{"compound": "SrB4S7", "space_group": "Pmn21", "system": "temperature: 300", "method": "DFT-HSE06", "phonon thermal conductivity in the direction of highest conductivity at 300 K from HSE06 Boltzmann transport calculations [W m⁻¹ K⁻¹]": 5.60, "average isotopically pure lattice thermal conductivity at 300 K (BTE, HSE06) [W m⁻¹ K⁻¹]": 4.54, "fraction of the scattering of heat-carrying phonons arising from four-phonon (4ph) processes in an HSE06 Boltzmann transport calculation at 300 K [%]": 7.3, "phonon mean free path at 50% cumulative lattice thermal conductivity at 300 K (BTE, HSE06) [nm]": 11.0, "BTE-calculated a-axis lattice thermal conductivity κL at T = 300 K at the HSE06 level [W m⁻¹ K⁻¹]": 2.84, "κph,b (300 K, HSE06 BTE) [W m⁻¹ K⁻¹]": 4.75}
{"compound": "Au6SnGe3Si6P12", "space_group": "R3m", "system": "temperature: 300", "method": "DFT-HSE06", "phonon thermal conductivity in the direction of highest conductivity at 300 K from HSE06 Boltzmann transport calculations [W m⁻¹ K⁻¹]": 0.61, "average isotopically pure lattice thermal conductivity at 300 K (BTE, HSE06) [W m⁻¹ K⁻¹]": 0.47, "fraction of the scattering of heat-carrying phonons arising from four-phonon (4ph) processes in an HSE06 Boltzmann transport calculation at 300 K [%]": 20.1, "phonon mean free path at 50% cumulative lattice thermal conductivity at 300 K (BTE, HSE06) [nm]": 1.4, "BTE-calculated a-axis lattice thermal conductivity κL at T = 300 K at the HSE06 level [W m⁻¹ K⁻¹]": 0.38, "κph,b (300 K, HSE06 BTE) [W m⁻¹ K⁻¹]": 0.38}
{"compound": "Ga2GeO5", "space_group": "Imm2", "system": "temperature: 300", "method": "DFT-HSE06", "phonon thermal conductivity in the direction of highest conductivity at 300 K from HSE06 Boltzmann transport calculations [W m⁻¹ K⁻¹]": 30.91, "average isotopically pure lattice thermal conductivity at 300 K (BTE, HSE06) [W m⁻¹ K⁻¹]": 18.76, "fraction of the scattering of heat-carrying phonons arising from four-phonon (4ph) processes in an HSE06 Boltzmann transport calculation at 300 K [%]": 4.4, "phonon mean free path at 50% cumulative lattice thermal conductivity at 300 K (BTE, HSE06) [nm]": 92.3, "BTE-calculated a-axis lattice thermal conductivity κL at T = 300 K at the HSE06 level [W m⁻¹ K⁻¹]": 30.91, "κph,b (300 K, HSE06 BTE) [W m⁻¹ K⁻¹]": 12.43}
{"compound": "GeSi8As7", "space_group": "P2/m", "system": "temperature: 300", "method": "DFT-HSE06", "phonon thermal conductivity in the direction of highest conductivity at 300 K from HSE06 Boltzmann transport calculations [W m⁻¹ K⁻¹]": 51.16, "average isotopically pure lattice thermal conductivity at 300 K (BTE, HSE06) [W m⁻¹ K⁻¹]": 24.65, "fraction of the scattering of heat-carrying phonons arising from four-phonon (4ph) processes in an HSE06 Boltzmann transport calculation at 300 K [%]": 6.4, "phonon mean free path at 50% cumulative lattice thermal conductivity at 300 K (BTE, HSE06) [nm]": 230.2, "BTE-calculated a-axis lattice thermal conductivity κL at T = 300 K at the HSE06 level [W m⁻¹ K⁻¹]": 18.09, "κph,b (300 K, HSE06 BTE) [W m⁻¹ K⁻¹]": 51.16}
{"compound": "NiGeO3", "space_group": "P21/c", "system": "temperature: 300", "method": "DFT-HSE06", "remark": "without scattering by spins", "phonon thermal conductivity in the direction of highest conductivity at 300 K from HSE06 Boltzmann transport calculations [W m⁻¹ K⁻¹]": 8.72, "average isotopically pure lattice thermal conductivity at 300 K (BTE, HSE06) [W m⁻¹ K⁻¹]": 7.00, "BTE-calculated a-axis lattice thermal conductivity κL at T = 300 K at the HSE06 level [W m⁻¹ K⁻¹]": 5.87, "κph,b (300 K, HSE06 BTE) [W m⁻¹ K⁻¹]": 6.22, "phonon thermal conductivity along c at 300 K from Boltzmann transport calculations with the HSE06 hybrid functional [W m⁻¹ K⁻¹]": 8.24}
{"compound": "calcite-type aluminium orthoborate", "space_group": "R-3c", "system": "temperature: 300", "method": "DFT-HSE06", "phonon thermal conductivity in the direction of highest conductivity at 300 K from HSE06 Boltzmann transport calculations [W m⁻¹ K⁻¹]": 42.96, "average isotopically pure lattice thermal conductivity at 300 K (BTE, HSE06) [W m⁻¹ K⁻¹]": 42.74, "fraction of the scattering of heat-carrying phonons arising from four-phonon (4ph) processes in an HSE06 Boltzmann transport calculation at 300 K [%]": 3.4, "phonon mean free path at 50% cumulative lattice thermal conductivity at 300 K (BTE, HSE06) [nm]": 35.6, "BTE-calculated a-axis lattice thermal conductivity κL at T = 300 K at the HSE06 level [W m⁻¹ K⁻¹]": 42.96, "κph,b (300 K, HSE06 BTE) [W m⁻¹ K⁻¹]": 42.96}
{"compound": "ZrSnO4", "space_group": "Cmmm", "system": "temperature: 300", "method": "DFT-HSE06", "phonon thermal conductivity in the direction of highest conductivity at 300 K from HSE06 Boltzmann transport calculations [W m⁻¹ K⁻¹]": 40.67, "average isotopically pure lattice thermal conductivity at 300 K (BTE, HSE06) [W m⁻¹ K⁻¹]": 31.04, "fraction of the scattering of heat-carrying phonons arising from four-phonon (4ph) processes in an HSE06 Boltzmann transport calculation at 300 K [%]": 3.5, "phonon mean free path at 50% cumulative lattice thermal conductivity at 300 K (BTE, HSE06) [nm]": 63.4, "BTE-calculated a-axis lattice thermal conductivity κL at T = 300 K at the HSE06 level [W m⁻¹ K⁻¹]": 25.53, "κph,b (300 K, HSE06 BTE) [W m⁻¹ K⁻¹]": 24.27}
{"compound": "MgS", "space_group": "P63mc", "method": "DFT-HSE06", "phonon thermal conductivity in the direction of highest conductivity at 300 K from HSE06 Boltzmann transport calculations [W m⁻¹ K⁻¹]": 32.46}